Simulation summary

Compound; Symmetry; System; Theory; Result
GaKSe2; I-42d; +0.8% (001) biaxial strain; r²SCAN; volume per atom 28.9 Å³/atom
Bi2HfNiO6; R3; -; PBE+U; magnetic moment 0.20 μ_B/atom
TaAl3; I4/mmm; on the lattice of NiAl3; BLYP; density of states within about 0.2 eV of the Fermi energy 0.142 states/eV per atom
ordered K2Zn0.5Hg0.5Cl4; Pm; -; SevenNet-l3i5 (machine-learned potential); minimum optical phonon frequency ω_min at the Γ point (imaginary modes negative) -34.32 cm-1